* gas-phase reaction SiCl(NH2)3 → Si(NH2)3 + Cl: r²SCAN-D4//PBE0-D3(BJ) bond dissociation energy at 298 K (as an enthalpy) 486.0 kJ/mol
* gas-phase dissociative electron attachment e⁻ + dmp → (CH3)2NCH2CH2 + CH2⁻, parent molecule: 3-dimethylaminopropyl radical: CCSD(T)//ωB97X-D3(BJ) (remark: not checked against measurements) thermochemical threshold Eth(0 K) 3.53 eV
* gas-phase dissociative ionization e⁻ + YH(OMe)2 → YH(OMe) + OCH3⁺ (rearranged) + 2 e⁻: CCSD(T)//ωB97X-D3(BJ) (remark: not checked against measurements) thermochemical threshold Eth(0 K) 12.18 eV
* reaction Ru(C6H6)(tmm)(g) + 11/2 O2(g) → Ru(s) + C6H6(g) + 4 CO2(g) + 3 H2O(g), tmm: trimethylenemethane: ωB97M-V with measured sublimation enthalpies (remark: this method missed its lab check) reaction enthalpy at 298 K -25.99 eV
* InGaZnO₄ in the amorphous state, O atom (bonded to 3 Ga; 2.86 Å from the defect) at interstitial H (charge -1; as H on metal; nearest metals Zn at 1.7 Å, Ga at 1.7 Å, Zn at 2.7 Å, Ga at 3.2 Å and Ga at 3.2 Å): LAK on r²SCAN geometries (remark: such values missed their lab check; a learned potential made the glass; usually not the lowest form at this charge) C_Q(¹⁷O) 3.18 MHz
* breakup of surface-bound SiClI₃ into surface-bound SiI₃ and Cl fragments on (021)-oriented, Si-terminated C49 TiSi₂ (crystal axes chosen so that a < c < b): harmonic transition-state theory on RPBE//rev-vdW-DF2 (remark: the surface itself rearranges; an adsorbate has partly split; the path may rise further; only an estimate, as no saddle converged; further bonds break past the saddle) log10 of the reverse reaction rate per site in s⁻¹ at unit coverages and 300 °C 2.4
* complex of Cl_Se and an adjacent in-plane V_Se in a free-standing 2H-phase WSe₂ monolayer: r²SCAN+rVV10 (remark: not checked against measurements) neutral defect formation energy referenced to Cl₂ gas and solid Se 3.45 eV
* wurtzite AlN doped with 41.7% Sc on the cation sites, stress-free, one quasi-random Al28Sc20N48 cell, uniform polarization reversal through the layered hexagonal structure: HSE06 on r²SCAN+rVV10 geometries (remark: not checked against measurements; probably an upper bound) energy barrier to polarisation reversal, ΔEb 43.9 meV per formula unit
* substitutional Y on the Ta site in amorphous Ru₅₀Ta₅₀, mean over sites: DFT (r2SCAN) (remark: not checked against measurements; a learned potential made the glass; only 1 site gave a value; sites were chosen for an easy hop of the host's atom) impurity–vacancy binding energy with a neighboring V_Ta (positive values mean attraction) 0.46 eV, activation barrier for a jump into an adjacent vacant Ta site 0.46 eV
* zinc oxide (ZnO), Rh_Zn, net spin 2 μB at charge +1 and 3 μB at charge 0: HISS (remark: a lower electronic state was found; one vibration describes it poorly; such values missed their lab check) Huang–Rhys factor S for relaxation in charge state +1 from the geometry of charge state 0 34, energy of the effective phonon mode at charge +1, 1D configuration coordinate for the +1/0 transition 40 meV, Huang–Rhys factor S for relaxation in charge state 0 from the geometry of charge state +1 57, energy of the effective phonon mode at charge 0, 1D configuration coordinate for the +1/0 transition 40 meV
* gas-phase reaction RuCpEt(CO)2 + H2O → RuCp(OH)(CO)2 + C2H6: ωB97M-V//PBE0-D3(BJ) (remark: not checked against measurements) reaction enthalpy change, ΔH_rxn (298 K) 23.6 kJ/mol, ΔG (298 K, 1 bar) 21 kJ/mol, ΔG (500 K, 1 bar) 18 kJ/mol, ΔG (700 K, 1 bar) 16 kJ/mol
* reaction GeH₂(SiH₃)-SiH₃ + HO₂⁻ (aq, Ge-Si cleavage, anion O-O bond kept, SiGe cluster model), 3 further explicit waters, etchant at 1 mol/L, direct path with no adduct: PBE0-D3(BJ)/SMD//B3LYP-D4 (remark: this method missed its lab check) ΔG(separated reactants → reactant complex) at 25 °C 19.9 kJ/mol, ΔG(INT) relative to isolated reactants (bond cleaved, new group on central atom, T = 25 °C) 116.3 kJ/mol, ΔG(separated reactants → TS2) at 25 °C (H transfer) 116.1 kJ/mol, Gibbs free energy of the product complex relative to the separated reactants at 25 °C 41.0 kJ/mol
* Ti(NH₃)Br(a) → TiBr(a) + NH₃(a), TiN(100), N/Ti termination: harmonic transition-state theory on r²SCAN+rVV10//rev-vdW-DF2 (remark: the same calculation in rev-vdW-DF2 missed its lab check on barriers; a lower minimum than the products' lies just after the saddle) log10 of the reverse reaction rate per site in s⁻¹ at unit coverages and 300 °C 11.2
* wurtzite GaN doped with 33.3% Lu on the cation sites, (0001) film at -3% biaxial strain, one quasi-random Ga32Lu16N48 cell: DFT-PBEsol (remark: not checked against measurements) squared thickness-mode coupling factor k_t² 2.3 %
* the reaction SiHF* → SiH* + F* on W(110): RPBE//rev-vdW-DF2 (remark: not checked against measurements) reaction energy E_rxn, non-interacting separate adsorbates 0.33 eV
* clean Cu(111) surface, inhibitor layer of 1-hexyne (bound by BuCCH → C6H9* + ½ H2), 1.48 nm² cell: r²SCAN+rVV10 (remark: this method missed its lab check on layers' densities and losses) differential reaction energy per molecule between coverages of 0 and 0.7 nm⁻² -1.28 eV, differential reaction energy per molecule between coverages of 0.7 and 1.3 nm⁻² -1.29 eV, differential reaction energy per molecule between coverages of 1.3 and 2 nm⁻² -1.34 eV, differential reaction energy per molecule between coverages of 2 and 2.7 nm⁻² -1.33 eV, differential reaction energy per molecule between coverages of 2.7 and 3.4 nm⁻² -0.99 eV, differential reaction energy per molecule between coverages of 3.4 and 4 nm⁻² -1.04 eV
* gaseous BH(AsH3), name: (arsine)hydridoboron: r²SCAN-D4//ωB97X-D3(BJ) (remark: a ground state's spin is unsure; a species has a lower, rearranged form; the neutral has a lower form) singlet–triplet splitting ΔEST (singlet minus triplet, no ZPE) 0.39 eV
* gaseous Co(MeCp)(C2H4)2: ωB97M-V//PBE0-D3(BJ) spin multiplicity of the ground state 1
* β-phase Si₃N₄(0001) with surface group densities of 6.0 nm⁻² (NH₂) and 6.0 nm⁻² (NH), reaction N-AlMeCl* + NH3 → N-AlCl(NH2)* + CH4 (co-reactant's ligand exchange; following N-H* + AlMe2Cl → N-AlMeCl* + CH4; the grafted Al is bonded to one N and two NH2 of the surface), 1.50 nm² cell: transition-state theory on HSE06-D3(BJ)//r²SCAN+rVV10 (remark: r2SCAN+rVV10 missed its lab check on barriers) log10 k (s⁻¹) for barrier crossing from the adsorbed state, 300 °C 0.5, log10 k (s⁻¹) for barrier crossing from the adsorbed state, 400 °C 2.3
* hydrogenated amorphous silicon carbonitride (SiCN:H) with 21% H (modelled as Si46N32C26H28), reaction Si-C + H2O → Si-OH + H-C of one molecule with one Si-C bond, at one 2.08 Å bond picked as typical, with the attacked Si bonded to 1 H, 1 N and 2 C, and the leaving C to 1 H and 3 Si at angles of 93°, 120° and 138° to the bond, in the product: r²SCAN+rVV10 (remark: the glass is a bond-switching model; other bonds change too) Bader charge on Si at the site of attack 2.93 e, AIM charge on the departing carbon atom -1.46 e, q_Bader(O of the molecule) -1.50 e, Bader charge on the transferred H atom -0.02 e
* amorphous In-Ga-Zn-O (In:Ga:Zn = 3:1:2), In atom (bonded to 6 O at 2.07 to 2.58 Å), defect-free, quenched sample 6: HSE06 on r²SCAN geometries (remark: such values missed their lab check, which had only other elements; a learned potential made the glass) ¹¹⁵In nuclear quadrupole coupling constant (C_Q) 376 MHz
* molybdenum–cadmium neutral-atom pair in isolation, lowest electronic state found, head-on collision, by centre-of-mass energy: scalar-relativistic r²SCAN (remark: not checked against measurements) closest-approach distance at 1000 eV 0.697 Å, closest-approach distance at 3000 eV 0.4947 Å
* gas-phase reaction SnH3(NHMe) → SnH4 + HN=CH2: transition-state theory on CCSD(T)//PBE0-D3(BJ) (remark: not checked against measurements) log10(k∞/s⁻¹) at 200 °C -18.0, log10(k∞/s⁻¹) at 300 °C -12.6, log10(k∞/s⁻¹) at 400 °C -8.8
* CsCl-type NiAl(110) with one adsorbed Si atom per cell, 93 Å² surface cell: LAK + Boltzmann transport (remark: the same calculation in r2SCAN missed its lab check on pure metals) drift-momentum loss fraction 1 − p on electron scattering (specular = 0) 0.574, resistivity size-effect coefficient per surface, Δρ × t, thick-film limit, average over current directions 7.99 μΩ cm nm, thickness-normalized surface resistivity contribution, Δρ·t per surface, thick film, [001] current direction 5.52 μΩ cm nm, thickness-normalized surface resistivity contribution, Δρ·t per surface, thick film, [11̄0] current direction 10.47 μΩ cm nm, cross section for diffuse scattering per defect 32.3 Å², resistivity-thickness product increment from surface defects, per unit areal density (1 nm⁻²), referenced to the clean surface 4.49 μΩ cm nm
* pseudomorphic Ir/W(110): rev-vdW-DF2 (remark: the same calculation in r2SCAN+rVV10 missed its lab check on wetting) film growth energy per atom for ML 1 with unstrained bulk metal as the reference (negative sign = wetting) -0.57 eV, differential formation energy per atom of monolayer 2 (reference: unstrained bulk metal) 0.55 eV, differential formation energy per atom of monolayer 3 (reference: unstrained bulk metal) 0.27 eV, γ(1 ML/substrate) − γ(bare substrate), with μ_metal = E_bulk -1.29 J m-2, Eb per atom at 1 ML vs. free atoms (positive = bound) 8.28 eV, ΔE_bury per atom (first ML beneath one substrate layer) 0.64 eV
* θ-alumina (C2/m, no. 12), Hᵢ-Hᵢ, charge 0, Cs symmetry, local vibrational mode: the highest of 5, mainly a stretch of H-H: RPBE at r²SCAN's lattice harmonic wavenumber ν̃ 4308 cm-1
* wurtzite AlN doped with 6.25% B on the cation sites, stress-free, one quasi-random Al45B3N48 cell: DFT-PBEsol static relative permittivity εr normal to c at constant strain 8.53, low-frequency dielectric constant for E ∥ c, clamped cell 10.04
* amorphous In-Ga-Zn oxide (In:Ga:Zn = 2:3:1), O atom (bonded to 1 In, 2 Ga and 1 Zn at 1.82 to 2.29 Å), defect-free, quenched sample 2: LAK on r²SCAN geometries (remark: such values missed their lab check; a learned potential made the glass) C_Q(¹⁷O) -3.45 MHz
* an isolated pair of neutral Os and Pt atoms, lowest electronic state found, spin-unrestricted: scalar-relativistic PBE0 (remark: unlike r2SCAN's) number of spin-up minus spin-down electrons with the atoms 1 Å apart 2
* hydrogenated amorphous silicon carbonitride (SiCN:H) with 39% H (modelled as Si36N22C28H54), reaction Si-CH3 + H2O → Si-OH + CH4 of one molecule with one Si-CH3 bond, at one 1.87 Å bond picked as typical, with the attacked Si bonded to 1 H and 3 C, and the leaving C to 3 H and 1 Si at angles of 105°, 113° and 114° to the bond, in the product: r²SCAN+rVV10 (remark: the glass is a bond-switching model) Bader charge on Si at the site of attack 2.88 e, q_Bader(O of the molecule) -1.48 e
* gaseous NiPr, name: isopropylnitrene: ωB97M-V without VV10//ωB97X-D3(BJ) magnitude of the dipole moment 2.26 D
* anatase TiO2 with 3 Ga for Ti and 1 interstitial Ga in 16 formula units, lowest arrangement found, stress-free: DFT-PBEsol (remark: the same calculation in r2SCAN+rVV10 missed its lab check; the rutile cell can't hold a distortion that may lower it; these methods wrongly put other TiO2 phases below rutile) ΔE_tot w.r.t. the rutile-type phase -2.6 meV per formula unit